DFT results

## Pd12NiSn3 [P4/mmm]
r²SCAN results
a-axis lattice constant: 3.994 Å
lattice parameter c: 15.54 Å

## VPt2Se4Te2 [C2/m]
r2SCAN+D3(BJ) results
a-axis lattice constant: 6.666 Å
unit cell dimension b: 11.16 Å
lattice parameter c: 5.466 Å

## Hf2S3Te, As substituting for Te in a sheet, 1 in 6
r²SCAN results
a-axis lattice constant: 3.676 Å
unit cell dimension b: 6.465 Å
thickness d from the bottommost to the topmost atom: 3.374 Å
mean distance between the dopant and its 3 nearest neighbours: 2.650 Å
ΔA_atom/A_atom: -1.252 %

## delta′-Ti2N [I41/amd], Ta_Ti, 1 in every 20 substituted
r²SCAN results
a-axis lattice constant: 4.139 Å
lattice parameter c: 8.840 Å
mean distance between the dopant and its 3 nearest neighbours: 2.123 Å
relative variation of the volume per atom: 0.368 %

## Ti2NbIn [Cmcm]
r²SCAN results
a-axis lattice constant: 6.249 Å
unit cell dimension b: 9.725 Å
lattice parameter c: 4.764 Å
mass density: 6.962 g cm⁻³
average nearest-neighbor distance: 2.767 Å
minimum distance between any two atoms: 2.743 Å

## Mn23C6 [Fm-3m], Co_Mn (3-fold site), 1 in every 23 substituted
GGA-PBEsol results
remark: doubtful
a-axis lattice constant: 10.23 Å
mean distance between the dopant and its 3 nearest neighbours: 2.033 Å
relative variation of the volume per atom: -0.473 %

## MnFe2Al [I4/mmm], Ni_Fe, 1 in every 16 substituted
GGA-PBEsol results
a-axis lattice constant: 3.963 Å
lattice parameter c: 5.605 Å
mean distance between the dopant and its 8 nearest neighbours: 2.437 Å
relative variation of the volume per atom: 0.443 %

## FeAl2 [P4/mmm], Cu_Fe, 1 in every 8 substituted
GGA-PBEsol results
a-axis lattice constant: 4.128 Å
lattice parameter c: 2.634 Å
mean distance between the dopant and its 10 nearest neighbours: 2.506 Å
relative variation of the volume per atom: 0.402 %

## BaSc2Ni9 [R-3m], Lu substituting for Sc, 12.5% Lu
GGA-PBEsol results
a-axis lattice constant: 4.909 Å
lattice parameter c: 23.58 Å
mean distance between the dopant and its 16 nearest neighbours: 2.919 Å
relative variation of the volume per atom: 0.491 %

## rock-salt GaN [Fm-3m], Zr_Ga, 1 in every 27 substituted
r²SCAN results
a-axis lattice constant: 4.249 Å
mean distance between the dopant and its 6 nearest neighbours: 2.182 Å
relative variation of the volume per atom: 2.298 %

## ZrTi7N8 [Cmmm], S substituting for N (site 1 of 3), 1 in 16
r²SCAN results
a-axis lattice constant: 6.128 Å
unit cell dimension b: 8.680 Å
lattice parameter c: 6.126 Å
mean distance between the dopant and its 6 nearest neighbours: 2.371 Å
relative variation of the volume per atom: 3.548 %

## Ba2MgAl7 [P-4m2]
r²SCAN results
a-axis lattice constant: 4.591 Å
lattice parameter c: 11.56 Å